First-principles data

## gas-phase reaction Si(nBu)Cl3 → SiCl3 + nBu
a collision-limit estimate on ωB97M-V//PBE0-D3(BJ) results
remark: not checked against measurements
maximum possible log10 k∞ at 200 °C, k∞ in s⁻¹: -22.5
maximum possible log10 k∞ at 300 °C, k∞ in s⁻¹: -15.0
maximum possible log10 k∞ at 400 °C, k∞ in s⁻¹: -9.7

## gas-phase reaction Hf(vinyl)4 → Hf(vinyl)3 + vinyl
a collision-limit estimate on PBE0-D3(BJ) results
remark: not checked against measurements
maximum possible log10 k∞ at 200 °C, k∞ in s⁻¹: -18.4
maximum possible log10 k∞ at 300 °C, k∞ in s⁻¹: -11.9
maximum possible log10 k∞ at 400 °C, k∞ in s⁻¹: -7.2

## gas-phase reaction SiCl(OiPr)3 → Si(OiPr)3 + Cl
a collision-limit estimate on ωB97M(2)//PBE0-D3(BJ) results
remark: not checked against measurements
maximum possible log10 k∞ at 200 °C, k∞ in s⁻¹: -38.4
maximum possible log10 k∞ at 300 °C, k∞ in s⁻¹: -28.6
maximum possible log10 k∞ at 400 °C, k∞ in s⁻¹: -21.8

## gas-phase reaction Ga(OH)2 → Ga(OH) + OH
a collision-limit estimate on CCSD(T)//PBE0-D3(BJ) results
remark: not checked against measurements
maximum possible log10 k∞ at 200 °C, k∞ in s⁻¹: -5.2
maximum possible log10 k∞ at 300 °C, k∞ in s⁻¹: -1.3
maximum possible log10 k∞ at 400 °C, k∞ in s⁻¹: 1.4

## gas-phase reaction TaF5(C2H4) → TaF5 + C2H4
a collision-limit estimate on r²SCAN-D4//PBE0-D3(BJ) results
remark: not checked against measurements
maximum possible log10 k∞ at 200 °C, k∞ in s⁻¹: 12.8

## gas-phase reaction AuMe3(PEt3) → AuMe3 + PEt3
a collision-limit estimate on PBE0-D3(BJ) results
remark: not checked against measurements
maximum possible log10 k∞ at 200 °C, k∞ in s⁻¹: -1.4
maximum possible log10 k∞ at 300 °C, k∞ in s⁻¹: 2.3
maximum possible log10 k∞ at 400 °C, k∞ in s⁻¹: 4.8

## gas-phase reaction Zn(acac)2(PMe3) → Zn(acac)2 + PMe3, acac: acetylacetonato
a collision-limit estimate on PBE0-D3(BJ) results
remark: not checked against measurements
maximum possible log10 k∞ at 200 °C, k∞ in s⁻¹: 12.2

## the gas-phase reaction InCl2(OtBu) → InCl(OtBu) + Cl
a collision-limit estimate on PBE0-D3(BJ) results
remark: not checked against measurements
maximum possible log10 k∞ at 200 °C, k∞ in s⁻¹: -22.3
maximum possible log10 k∞ at 300 °C, k∞ in s⁻¹: -15.4
maximum possible log10 k∞ at 400 °C, k∞ in s⁻¹: -10.6